Computed values

LDA predicts that a 2D form of cadmium chloride in R-3m, no. 166 (2 layers) has an electron affinity of 4.23 eV.